DFT results

PET-MAD-S 1.6 (machine-learned potential) run on Zn3SeTe2 (space group P-3m1, #164) finished: lowest optical phonon frequency at Γ (imaginary shown as negative) = -60.22 cm⁻¹
r2SCAN meta-GGA run on cubic Ag2O (space group Pn-3m) finished: lowest optical phonon frequency at Γ (imaginary shown as negative) = 45.38 cm⁻¹
DFT (PBEsol) run on SnO2 (space group P3221, #154) finished: lowest optical phonon frequency at Γ (imaginary shown as negative) = 95.62 cm⁻¹
DFT (PBEsol) run on ordered Sn0.5Si0.5O2 (space group Pmn21, #31), biaxially strained by +1.5% in the (100) plane finished: lowest optical phonon frequency at Γ (imaginary shown as negative) = 121.5 cm⁻¹, orientationally averaged electronic relative permittivity ε_r,∞ = 4.136, static refractive index n(0) averaged over directions = 2.034